Pa2GeSi5 (P4/mmm)
functional: r²SCAN
magnetic moment: 0.00 μB/atom